{"formula": "third transition state in the aqueous cleavage of the Si-H bond of Si(SiH3)2(OH)-H (a cluster model of silicon) by OH⁻ with N(CH3)4⁺", "case": "3 further explicit waters, etchant at 1 mol/L, its parts already together, associative path; at this point: H transfer", "xc": "ωB97M-V/SMD//B3LYP-D4", "IAO partial charge of the central Si [e]": 1.07, "IAO partial charge of the leaving hydrogen atom [e]": -0.46}
{"formula": "trigonal ditungsten carbide (W2C)", "sg": "P-31m", "case": "vacancy-mediated migration of Sc, substitutional on the W site, paired with a W vacancy, chemical potentials limited by the elemental phases or spontaneous vacancy formation, competing compounds neglected", "xc": "optB86b-vdW on r2SCAN geometries", "remark": "the same calculation in r2SCAN missed its lab check; diffusion in real samples may be far faster", "activation energy for diffusion including vacancy formation in the tungsten-rich limit [eV]": 4.74, "activation energy for diffusion including vacancy formation in the carbon-rich limit [eV]": 4.66}
{"formula": "P on In's site near the interface of Al2O3 on In-terminated InP(001)", "case": "8.6 Å into the InP from interface 2, the lower cation-terminated (001) face of InP against Al2O3, at a site bonded to 4 P", "xc": "TASK", "remark": "one site in one model; the same calculation in HSE06 missed its lab check", "effective Hubbard correlation energy U of the defect at charge 0 [eV]": 0.94}
{"formula": "cubic cobalt disilicide (CoSi2)", "sg": "Fm-3m", "case": "He_i diffusion, migration through the Co site with He kicking out its occupant, at the energy maximum of the 3D diffusion pathway, He adjacent to 8 Si and 6 Co, off-lattice host Co", "xc": "DFT-r2SCAN", "remark": "rough, from a coarse k-mesh", "defect relaxation volume [Å³]": 9.8}